DFT results

Formula	Case	Theory	Remark	Result
(V_As + O) near the interface of cation-terminated In<sub>0.5</sub>Ga<sub>0.5</sub>As(001) with overlying Al<sub>2</sub>O<sub>3</sub>	2.0 Å below interface 1 on the In<sub>0.5</sub>Ga<sub>0.5</sub>As side, top Al<sub>2</sub>O<sub>3</sub>/cation-terminated In<sub>0.5</sub>Ga<sub>0.5</sub>As(001) interface	DFT (r2SCAN)	one site in one model; one charge is only metastable; includes a wider rearrangement of the stack; the same calculation in HSE06 missed its lab check	thermodynamic charge transition level ε(+1/0) referenced to the In<sub>0.5</sub>Ga<sub>0.5</sub>As valence band maximum 0.81 eV; thermodynamic charge transition level ε(+1/-1) referenced to the In<sub>0.5</sub>Ga<sub>0.5</sub>As valence band maximum 0.59 eV; thermodynamic charge transition level ε(0/-1) referenced to the In<sub>0.5</sub>Ga<sub>0.5</sub>As valence band maximum 0.38 eV
In vacancy near the interface of pseudomorphic In<sub>0.5</sub>Ga<sub>0.5</sub>As on InP(001)	interface 1, 8.1 Å into In<sub>0.5</sub>Ga<sub>0.5</sub>As, 4×As coordination	HISS	one site in one model; the defect moves or rebonds away from this site; not converged with the cell's size; the same calculation in HSE06 missed its lab check	thermodynamic charge transition level ε(+3/+1) referenced to the In<sub>0.5</sub>Ga<sub>0.5</sub>As valence band maximum 0.25 eV; thermodynamic charge transition level ε(+1/-2) referenced to the In<sub>0.5</sub>Ga<sub>0.5</sub>As valence band maximum 0.60 eV
As vacancy near the interface of pseudomorphic In<sub>0.5</sub>Al<sub>0.5</sub>As on In<sub>0.5</sub>Ga<sub>0.5</sub>As(001)	depth in In<sub>0.5</sub>Ga<sub>0.5</sub>As = 6.6 Å relative to interface 1, first-shell neighbours 2×Ga, 2×In	TASK	one site in one model; not converged with the cell's size; the same calculation in HSE06 missed its lab check	thermodynamic charge transition level ε(+1/-1) referenced to the In<sub>0.5</sub>Ga<sub>0.5</sub>As valence band maximum 0.69 eV